## K2NiF4-type C2S, (001) surface plane, 11.6 Å film
HISS results
theoretical Eg: 4.80 eV